DFT results

compound; case; functional; remark; initial-state O 1s binding-energy shift (relative to its element's mean in the defect-free film) [eV]; initial-state O 1s binding-energy shift (relative to the same atom without the defect) [eV]
a-InGaZnO₄; "O atom (bonded to 3 In and 1 Ga; 3.47 Å from the defect) at an O vacancy holding two H (charge +2; as one H on metal and a hydroxyl; the missing O was bonded to 1 In, 1 Ga and 1 Zn; nearest metals Zn at 1.9 Å, Ga at 2.0 Å, In at 2.5 Å, Ga at 2.7 Å and Ga at 3.1 Å)"; r²SCAN; "not checked against measurements; a learned potential made the glass; without the cell's charged background, about 0.2 eV higher per unit of positive charge; with the core hole its sign may differ"; 0.33; 0.13